{"compound": "hydroxylated monoclinic HfO2(-111) surface (2.3 terminal OH/nm², 2.3 bridging OH/nm²)", "system": "surface O atom (bonded to 3 Hf, and to Hf of the adsorbate; 1.5 Å below the adsorbate-free surface's top heavy atom) beside the adsorbed product of the step O-H* + O-Hf(NMe2)3* → (O)2Hf(NMe2)2* + HNMe2 (earlier: Hf(NMe2)4 binds at O-H and loses NMe2 as HNMe2), at a coverage of 0.76/nm²", "method": "PBEsol ΔSCF on r2SCAN+rVV10 geometries", "remark": "its lab check passed, but had no case like this; the product may have lower forms", "binding energy E_b of the oxygen 1s level with respect to the vacuum level of the surface without adsorbates (calibrated to one measured line) [eV]": 535.45, "XPS chemical shift of O 1s from the substrate component [eV]": 0.10}
{"compound": "lanthanum–aluminum co-doped tetragonal Hf0.5Zr0.5O2 (P42/nmc), on 6.25% and 6.25% of cation sites respectively, with 3.12% of O sites vacant as compensation", "system": "zero external stress, random alloy modelled by one Hf14Zr14La2Al2O62 SQS", "method": "r2SCAN+rVV10", "remark": "not checked against measurements; the tetragonal cell is distorted, and is tetragonal only on average", "average high-frequency dielectric constant ε_∞": 4.76}